Calculations on trirutile MgSb2O6 (101) on a trigonal SiO2 (10-10) substrate with r2SCAN+rVV10 yield a shortest nearest-neighbor distance across the interface of 1.60 Å.
Calculations on hexagonal Zn (10-10) on a monoclinic InTaO4 (010) substrate with r2SCAN+rVV10 yield a shortest nearest-neighbor distance across the interface of 2.04 Å and a potential step due to the interface dipole of 0.0806 eV.
With r2SCAN+rVV10, we obtain for Fm-3m Pb(111) on Fm-3m Rb2SnCl6(111) a shortest nearest-neighbor distance across the interface of 3.51 Å and a potential step due to the interface dipole of -0.494 eV.
With r2SCAN+rVV10, we obtain for hexagonal AuSn (10-11) on a tetragonal Ba2OTe (001) substrate a shortest nearest-neighbor distance across the interface of 2.70 Å and a potential step due to the interface dipole of 1.65 eV.